{"compound": "PdVGe2", "space_group": "P21/m, monoclinic", "method": "r²SCAN", "magnetic moment [μ_B/atom]": 0.00}
{"compound": "BaPbCr2O5", "space_group": "P4/mmm", "method": "r2SCAN+U", "magnetic moment [μ_B/atom]": 0.00}
{"compound": "MnCoSe3", "space_group": "C2/m, monoclinic", "method": "r2SCAN+rVV10", "magnetic moment [μ_B/atom]": 1.00}
{"compound": "Ni5Fe5Si6", "space_group": "Amm2, orthorhombic", "method": "r²SCAN", "magnetic moment [μ_B/atom]": 0.00}
{"compound": "Ga2CuSi2N5", "space_group": "Pna21, orthorhombic", "method": "r²SCAN", "magnetic moment [μ_B/atom]": 0.00}
{"compound": "MnYC2", "space_group": "Amm2, orthorhombic", "method": "r²SCAN", "magnetic moment [μ_B/atom]": 0.62}
{"compound": "tetragonal CrB", "space_group": "I41/amd", "method": "r²SCAN", "remark": "the magnetic order is undecided", "magnetic moment [μ_B/atom]": 0.00}
{"compound": "Be2Cu2GeO5", "space_group": "P-1, triclinic", "method": "r²SCAN", "magnetic moment [μ_B/atom]": 0.00}
{"compound": "InMgLuLa", "space_group": "F-43m, cubic", "method": "r²SCAN", "magnetic moment [μ_B/atom]": 0.00}
{"compound": "Ta5MnPb4LiS11", "space_group": "R3m, rhombohedral", "method": "r2SCAN+rVV10", "remark": "the magnetic order is undecided", "magnetic moment [μ_B/atom]": 0.00}
{"compound": "CaVC", "space_group": "P1", "method": "r²SCAN", "remark": "the magnetic order is undecided", "magnetic moment [μ_B/atom]": 0.01}
{"compound": "Ag3ScGeO5", "space_group": "P-1", "method": "r²SCAN", "magnetic moment [μ_B/atom]": 0.00}